Computed values

* monoclinic CdZnBe2Se4 (space group Pm): PBEsol+U (remark: doubtful) hole mass (harmonic mean over directions) 0.680 m_e
* cubic InCu4Y (space group F-43m): r2SCAN meta-GGA volume 15 Å³/atom
* chalcopyrite SnZnN2 (space group I-42d), uniaxially strained by +1% along [001]: r2SCAN meta-GGA volume 14 Å³/atom
* rhombohedral Al5In2As4P3 (space group R3m), +1% biaxial strain parallel to (0001), zero out-of-plane strain: r2SCAN meta-GGA lowest optical phonon at the zone centre (negative if imaginary) 35.93 cm⁻¹, mean electronic relative permittivity 8.589, long-wavelength refractive index (mean over directions) 2.931
* orthorhombic CaGe (space group Cmcm): PET-OMAD-S (machine-learned potential) (remark: without LO-TO splitting) highest zone-center phonon 218 cm-1
* orthorhombic ScLuS2BrCl (space group Pmm2): DFT-LDA electron effective mass 1.45 m_e
* tetragonal AlPdMg4 (space group I422): DFT (PBEsol) volume 19 Å³/atom
* orthorhombic HfGe (space group Cmcm): r2SCAN meta-GGA formation energy -0.7 eV/atom
* triclinic Rh2Ta (space group P-1): HSE06 hybrid DFT volume 15 Å³/atom
* half-Heusler TiIrAs (space group F-43m), +0.5% biaxial strain in the (001) plane: HSE06 hybrid DFT theoretical smallest direct gap 1.501 eV
* AgAlO2 (space group P63/mmc): r2SCAN meta-GGA lattice constant a 2.879 Å, lattice constant c 12.25 Å, density 6.299 g/cm³, mean distance to the nearest neighbour 1.965 Å, mean distance from Ag to its 2 nearest neighbours 2.110 Å [experimental value: a = 2.896, c = 12.219 Å (2H, single crystal, X-ray diffraction)]
* tetragonal PtLaP (space group I41md): HSE06 hybrid DFT theoretical band gap 0.0 eV